DFT results

- neutral V atom interacting with a neutral Nb atom in vacuum, lowest state found, classical two-body scattering using the repulsive portion of V(R), COM collision energy: scalar-relativistic CCSD(T) (remark: not checked against measurements; less sure, as one determinant describes the pair poorly) transport cross section at 300 eV 2.35 Å², transport cross section at 1000 eV 1.33 Å², transport cross section at 3000 eV 0.670 Å²
- an isolated pair of neutral Mo and I atoms, lowest electronic state found, classical scattering by the repulsive part of the potential, by centre-of-mass energy: scalar-relativistic PBE0 (remark: not checked against measurements) transport cross section at 100 eV 5.68 Å², transport cross section at 300 eV 3.56 Å², transport cross section at 1000 eV 1.93 Å², transport cross section at 3000 eV 1.05 Å²
- neutral Be atom interacting with a neutral Ag atom in vacuum, lowest state found, classical two-body scattering using the repulsive portion of V(R), COM collision energy: scalar-relativistic MP2 (remark: not checked against measurements) transport cross section at 100 eV 2.27 Å², transport cross section at 300 eV 1.26 Å², transport cross section at 1000 eV 0.554 Å², transport cross section at 3000 eV 0.233 Å²
- an isolated pair of neutral Sn atoms, lowest electronic state found, classical scattering by the repulsive part of the potential, by centre-of-mass energy: scalar-relativistic Hartree-Fock (remark: not checked against measurements) transport cross section at 100 eV 5.52 Å², transport cross section at 300 eV 3.62 Å², transport cross section at 1000 eV 2.06 Å², transport cross section at 3000 eV 1.11 Å²
- neutral Ca atom interacting with a neutral Ag atom in vacuum, lowest state found, classical two-body scattering using the repulsive portion of V(R), COM collision energy: scalar-relativistic LDA (remark: not checked against measurements) transport cross section at 100 eV 4.02 Å², transport cross section at 300 eV 2.47 Å², transport cross section at 1000 eV 1.36 Å², transport cross section at 3000 eV 0.680 Å²
- an isolated pair of neutral Be and Zr atoms, lowest electronic state found, classical scattering by the repulsive part of the potential, by centre-of-mass energy: scalar-relativistic MP2 (remark: not checked against measurements) transport cross section at 100 eV 2.26 Å², transport cross section at 300 eV 1.20 Å², transport cross section at 1000 eV 0.526 Å², transport cross section at 3000 eV 0.208 Å²
- an isolated pair of neutral Li and Os atoms, lowest electronic state found, classical scattering by the repulsive part of the potential, by centre-of-mass energy: scalar-relativistic MP2 (remark: not checked against measurements) transport cross section at 100 eV 2.05 Å², transport cross section at 300 eV 1.14 Å², transport cross section at 1000 eV 0.522 Å², transport cross section at 3000 eV 0.222 Å²
- neutral O atom interacting with a neutral Cr atom in vacuum, lowest state found, classical two-body scattering using the repulsive portion of V(R), COM collision energy: scalar-relativistic PBE0 (remark: not checked against measurements) transport cross section at 100 eV 1.95 Å², transport cross section at 300 eV 1.17 Å², transport cross section at 1000 eV 0.579 Å², transport cross section at 3000 eV 0.242 Å²
- neutral C atom interacting with a neutral Hf atom in vacuum, lowest state found, classical two-body scattering using the repulsive portion of V(R), COM collision energy: scalar-relativistic LDA (remark: not checked against measurements) transport cross section at 100 eV 2.52 Å², transport cross section at 300 eV 1.54 Å², transport cross section at 1000 eV 0.771 Å², transport cross section at 3000 eV 0.362 Å²
- neutral Ga atom interacting with a neutral Au atom in vacuum, lowest state found, classical two-body scattering using the repulsive portion of V(R), COM collision energy: scalar-relativistic ωB97M-V (remark: not checked against measurements) transport cross section at 100 eV 4.73 Å², transport cross section at 300 eV 3.07 Å², transport cross section at 1000 eV 1.72 Å², transport cross section at 3000 eV 0.963 Å²
- an isolated pair of neutral Rh and Ag atoms, lowest electronic state found, classical scattering by the repulsive part of the potential, by centre-of-mass energy: scalar-relativistic PBE0 (remark: not checked against measurements) transport cross section at 100 eV 4.97 Å², transport cross section at 300 eV 3.19 Å², transport cross section at 1000 eV 1.83 Å², transport cross section at 3000 eV 1.02 Å²
- neutral Y atom interacting with a neutral Nb atom in vacuum, lowest state found, classical two-body scattering using the repulsive portion of V(R), COM collision energy: scalar-relativistic PBE0 (remark: not checked against measurements) transport cross section at 100 eV 4.75 Å², transport cross section at 300 eV 3.07 Å², transport cross section at 1000 eV 1.67 Å², transport cross section at 3000 eV 0.867 Å²
- an isolated pair of neutral B and Rb atoms, lowest electronic state found, classical scattering by the repulsive part of the potential, by centre-of-mass energy: scalar-relativistic LDA (remark: not checked against measurements) transport cross section at 100 eV 2.52 Å², transport cross section at 300 eV 1.34 Å², transport cross section at 1000 eV 0.579 Å², transport cross section at 3000 eV 0.235 Å²
- neutral He atom interacting with a neutral Zn atom in vacuum, lowest state found, classical two-body scattering using the repulsive portion of V(R), COM collision energy: scalar-relativistic ωB97M-V (remark: not checked against measurements) transport cross section at 100 eV 1.25 Å², transport cross section at 300 eV 0.586 Å², transport cross section at 1000 eV 0.230 Å², transport cross section at 3000 eV 0.0831 Å²
- neutral Ca atom interacting with a neutral Mn atom in vacuum, lowest state found, classical two-body scattering using the repulsive portion of V(R), COM collision energy: scalar-relativistic PBE0 (remark: not checked against measurements) transport cross section at 100 eV 3.04 Å², transport cross section at 300 eV 1.81 Å², transport cross section at 1000 eV 0.970 Å², transport cross section at 3000 eV 0.464 Å²
- neutral Nb atom interacting with a neutral Bi atom in vacuum, lowest state found, classical two-body scattering using the repulsive portion of V(R), COM collision energy: scalar-relativistic MP2 (remark: not checked against measurements; less sure, as one determinant describes the pair poorly) transport cross section at 100 eV 5.88 Å², transport cross section at 300 eV 3.72 Å², transport cross section at 1000 eV 2.11 Å², transport cross section at 3000 eV 1.17 Å²